Task: estimate the DFT (PBEsol) result for Zn4Cd2S5Te (P3).
Answer: hole conductivity effective mass (directional harmonic mean) 0.347 m_0

Task: estimate the DFT (PBEsol) result for ReNaO4 (I4_1/amd).
Answer: hole conductivity effective mass (directional harmonic mean) 2.845 m_0, elastic modulus C11 40.41 GPa, elastic modulus C12 9.05 GPa, elastic modulus C13 31.12 GPa and elastic modulus C33 47.03 GPa

Task: estimate the AM05 result for Mg4HgSe2Te3 (R3m) (-0.8% uniaxial strain along [11-20]).
Answer: hole conductivity effective mass (directional harmonic mean) 0.282 m_0

Q: What does DFT (PBEsol) give for MnCdSe2 (Cm) (+0.8% biaxial strain in the (001) plane) (remark: doubtful)?
A: The hole conductivity effective mass (directional harmonic mean) is 0.409 m_0.

Q: What does optPBE-vdW give for weberite-type NbLa3O7 (Pnma)?
A: The hole conductivity effective mass (directional harmonic mean) is 2.720 m_0.

Q: What does rVV10 give for C5H16N2O10P2 (P-1) (remark: doubtful)?
A: The hole conductivity effective mass (directional harmonic mean) is 8.121 m_0.

Q: What does r2SCAN meta-GGA give for GeSe2 (Fdd2) (+5.4% shear strain between [100] and [010]) (remark: doubtful)?
A: The hole conductivity effective mass (directional harmonic mean) is 4.026 m_0.

Task: estimate the MS1 result for MgCdS2 (P3m1).
Answer: hole conductivity effective mass (directional harmonic mean) 0.582 m_0